Calculated properties

formula & symmetry & system & theory & remark & result \\
\hline
CdPdSn2O6 & Cmmm & gap: HSE06, wavelength: 589, thickness: 500 & r2SCAN+rVV10 with independent particles and HSE06's gap, at 589 nm & - & refractive index n at 589 nm (below the direct band gap) 2.20; birefringence at 589 nm (if below the direct band gap) 0.070 \\
CaAg4PbBi2Cr16O56 & I4 & - & G0W0 with spin-orbit coupling & - & calculated electronic band gap 1.6 eV \\
Ga8RhO12F3 & P-3 & - & r2SCAN+rVV10 & - & net spin moment 0.0 μ_B/atom \\
InGaSe3 & P3m1 & - & r2SCAN+rVV10 & - & net spin moment 0.0 μ_B/atom \\
BaGa4Se7 & Pc & - & r2SCAN+rVV10 & - & position of the hole polaron level relative to the valence band edge 1.08 eV; self-trapped hole (STH) binding energy 0.31 eV \\
SrCu2ZnSe3 & Pnma & (011)-oriented surface & DFT (r2SCAN) & - & specific surface energy 0.4 J/m^2 \\
Cs3Cu2Br5 & Pnma & - & r2SCAN+rVV10 & - & self-trapped hole (STH) binding energy 0.49 eV; position of the hole polaron level relative to the valence band edge 1.03 eV \\
Hf2TlB3 & P-6m2 & - & DFT (r2SCAN) & - & volumetric mass density 12.35 g/cc; energy relative to competing phases 42 meV/atom; atomization energy per atom 6.33 eV per atom; DOS at E_F 0.32 per eV per atom \\
K7BiTe2 & Immm & - & hybrid DFT (HSE06) & - & calculated electronic band gap 0.8 eV \\
Li2VF6 & P2/m & - & r2SCAN+rVV10 & - & magnetization 0.00 T; FM stabilisation energy against the most favourable competing order -11.7 meV per magnetic atom \\
α-VTeO4 & - & (110)-oriented surface & r2SCAN+D4 & - & specific surface energy 0.6 J/m^2 \\
La2Pd2O7 & Fd-3m & - & DFT (r2SCAN) & - & shear elastic modulus 78 GPa; Young's modulus E 203 GPa \\
Sr2Ta2O7 & Cmcm & - & DFT (r2SCAN) & - & compression modulus 141 GPa \\
TiWFe4Al2 & I41/amd & (112)-oriented surface, ISPIN = 1 & DFT (r2SCAN) & may be polar & specific surface energy 3.7 J/m^2 \\
Ba5Ta4O14 & C2/m & - & DFT (r2SCAN) & - & calculated electronic band gap 0.7 eV \\
Na3Ga3Sb4O12 & I-43d & - & hybrid DFT (HSE06) & - & calculated electronic band gap 4.7 eV \\
Ir9Zn5GaSi3 & P-6m2 & - & DFT (r2SCAN) & - & net spin moment 0.0 μ_B/atom \\
SnGe2S5 & I41md & - & r2SCAN+rVV10 & - & volumetric mass density 3.58 g/cc; energy relative to competing phases 25 meV/atom; atomization energy per atom 3.78 eV per atom \\
NaBC & Cmce & - & DFT (r2SCAN) & - & formation energy from the elements -0.1 eV per atom \\
BiAsO3 & P21/c & - & hybrid DFT (HSE06) & - & calculated minimum direct band gap 4.07 eV \\
GaTiW3Si8N16 & P-6m2 & - & DFT (r2SCAN) & - & formation energy from the elements -1.0 eV per atom \\
B2AsP & Pna21 & - & r2SCAN+rVV10 & - & compression modulus 158 GPa \\
FeCr2S4 & C2/m & (30-1)-oriented surface & DFT (r2SCAN) & - & electron work function 5.2 eV \\
MnIrPd & P4/nmm & - & DFT (r2SCAN) & - & shear elastic modulus 100 GPa; Young's modulus E 254 GPa \\
Hf2CuAl3 & P63/mmc & - & DFT (r2SCAN) & - & net spin moment 0.2 μ_B/atom \\
Ba3Pb2O3 & P4/nmm & - & r2SCAN+rVV10 & - & volume per atom 23 Å3/atom \\
gamma-GaSe & - & (11-20)-oriented surface & r2SCAN+rVV10 & - & specific surface energy 0.8 J/m^2 \\
Fe2Rh3Zn & P-3m1 & (11-20)-oriented surface & DFT (r2SCAN) & - & specific surface energy 2.2 J/m^2 \\
SnGe17As2 & R3m & - & r2SCAN+rVV10 & - & formation energy from the elements 0.0 eV per atom \\
NiZn2 & P-62m & (10-10)-oriented surface, ISPIN = 1 & DFT (r2SCAN) & - & specific surface energy 1.5 J/m^2 \\
YMn2NbO6 & R3 & - & DFT (r2SCAN) & - & highest magnetic moment on any atom 4.11 Bohr magnetons; magnetization 0.00 T; FM stabilisation energy against the most favourable competing order -51 meV per magnetic atom \\
ordered Mg0.5Cd0.5S & I-42d & - & r2SCAN+rVV10 & - & compression modulus 62 GPa \\